DFT results

- Ti3MoPb2 (Cmmm): DFT (PBEsol) θD from elastic constants 290.4 K
- MgHg3S2Se2 (Fmm2, No. 42): r2SCAN meta-GGA θD from elastic constants 169.7 K
- SrLa2S2F4 (I4/mmm, No. 139): DFT (PBEsol) θD from elastic constants 380.7 K
- BaAg2 (P6/mmm, No. 191): r2SCAN meta-GGA θD from elastic constants 167.0 K